DFT results

formula  symmetry  system  functional  remark  ²⁸Si→³⁰Si isotope shift of the harmonic frequency for the defect's Si atom [cm^-1]
alpha-quartz germanium oxide  P3<sub>1</sub>21  aluminum-silicon pair (AlGe–SiGe), charge -1, C1 symmetry, local vibrational mode: the 6th highest of 11, in a phonon gap  r2SCAN  its lab check passed, but had no case like this; may lie within the host's longitudinal optical band  -5.3